DFT results

ωB97X-D3(BJ) run on gaseous [(NbF5)2]⁻, doublet, anion of: niobium pentafluoride dimer finished: Nb-Nb distance = 3.442 Å, shortest Nb-F distance = 1.864 Å
ωB97X-D3(BJ) run on gaseous [(NbCl5)2]⁻, doublet, anion of: niobium pentachloride dimer finished: Nb-Nb distance = 3.883 Å, shortest Nb-Cl distance = 2.293 Å